orthorhombic AgHBrF [Cmc2_1, orthorhombic] by r²SCAN+rVV10 → magnetic moment per atom 0.0 μB/atom
orthorhombic K6Li3Al3Sb2As4 [Ibam, orthorhombic] by r²SCAN+rVV10 → mean atomic volume 26 Å³ per atom
orthorhombic NaNi34Zn23GaGe5 [Amm2, orthorhombic] by r2SCAN → mass density 8.78 g/cm3, decomposition energy ΔE_d (compound minus competing phases) 62 meV atom⁻¹, cohesive energy (E_coh) 3.56 eV/atom, total density of states (TDOS) at E_F 0.44 per eV per atom
monoclinic CeCoGa [C2/m, monoclinic] by PBEsol → modulus of rigidity 48 GPa, elastic modulus 123 GPa
monoclinic KInGe4Se6S4 [C2, monoclinic] by HSE06 → calculated electronic band gap 3.0 eV
hexagonal PbH6C2P2O6 [P6_3, hexagonal] by HSE06 → calculated direct gap E_g^dir 4.46 eV
tetragonal Nb3Hg [P4/nmm, tetragonal] by r2SCAN → bulk elastic modulus 137 GPa
garnet-type Li3Eu3Te2O12(110) slab by the study of adsorption in HSE06+D4 (starting from r²SCAN's structures) → adsorption energy E_ads of OH calculated using HSE06 with the D4 dispersion correction 0.43 eV